Calculated properties

Mn5Si3-type Si3Y5, point defect Na_{Si}, 1 in 12 / PBEsol / DOS near EF (about ±0.4 eV) 0.768 states/eV per atom
CuBSTe (space group I212121) / HSE03+SOC / computed band-gap energy 1.48 eV
IrRh4, (110)-oriented film, about 8 Å thick ({210} on the underlying cubic axes), with Pt for the outermost Rh / HSE06 / DOS near EF (about ±0.2 eV) 0.945 states/eV per atom
tetragonal TaW7 (space group P4/mmm), point defect Zr_{Ta}, 1 in 4 / PBEsol / substitution energy E_sub 0.55 eV
cubic HgYb (110) (space group Pm-3m), 7.8 Å film / r²SCAN / workfunction 3.28 eV
ZrS2, N substituting for S in a sheet, 1 in 24 / LDA (remark: doubtful) / workfunction 6.96 eV
tetragonal Ni4Sc5Zn (101) (space group P4/mmm), 12.4 Å film / HSE06 (remark: doubtful) / DOS near EF (about ±0.2 eV) 0.529 states/eV per atom
cubic AlFeNiTi (space group F-43m), point defect V_{Al}^{×}, 32-atom cell / r²SCAN / DOS near EF (about ±0.4 eV) 0.520 states/eV per atom / spin polarization around the Fermi energy 31.99 % / total spin moment ms of the cell 5.017 Bohr magnetons / largest local magnetic moment (spin contribution) 1.061 Bohr magnetons
monoclinic B3C4Lu4 (space group P2/m), point defect Si_{C} (site 2 of 2), 1 in 16 / HSE06 (remark: doubtful: the cells may differ in a second way, such as a distortion that only some of them made, so their differences needn't come from the stated change) / DOS near EF (about ±0.4 eV) 0.135 states/eV per atom
orthorhombic AlAs2Ga3P2 (space group Fmm2) / HSE06 / V/N 21.5 Å^3/atom
trigonal FIrS (space group P3m1) / EV93 / one-third of the trace of the high-frequency dielectric tensor 8.880 / static refractive index n(0) averaged over directions 2.980 / optical birefringence (extraordinary minus ordinary) -1.399
orthorhombic CaSe4Y2 (space group Imma), point defect Bi_{Se} (4-fold site), 1 in 32 / r²SCAN / total spin moment ms of the cell 1 Bohr magnetons / largest local magnetic moment (spin contribution) 0.424 Bohr magnetons